Compound & Symmetry & Theory & Degree of spin polarisation around E$_F$ [%] \\
\hline
Co$_2$UGe$_2$ & I4/mmm & DFT (PBEsol) & 68.05 \\